Computed values

crystal, system, theory, remark, Zn Bader charge (ground state) [e], atoms-in-molecules (AIM) charge on Zn with the core vacancy present and its charge counted [e]
bare amorphous InGaZnO4, "surface Zn atom (bonded to 3 O, and to N of the adsorbate; 1.7 Å below the adsorbate-free surface's top heavy atom) beside intact adsorbed N2O, coverage 0.86 per nm²", r²SCAN on r²SCAN+rVV10 geometries, "one small patch, and a learned potential made the glass", 1.31, 1.91